First-principles data

Crystal  Case  Functional  Atomic-sphere-projected spin magnetic moment of the carbon at 37.7 fs into the trajectory [Bohr magnetons]  Atomic-sphere-projected spin magnetic moment of the carbon at 45.92 fs into the trajectory [Bohr magnetons]  Atomic-sphere-projected spin magnetic moment of the carbon at 58.26 fs into the trajectory [Bohr magnetons]  Atomic-sphere-projected spin magnetic moment of the carbon at 72.76 fs into the trajectory [Bohr magnetons]
bare 4H-SiC(11-20)  recoil ejection of C from the surface, outward normal impulse on the carbon atom, bound to the surface via 4 silicon neighbors and recessed 1.56 Å from the highest atom, recoil energy 17.77 eV, one trajectory in a 1.07 nm² cell at 0 K  r2SCAN molecular dynamics  0.76  0.87  0.96  1.03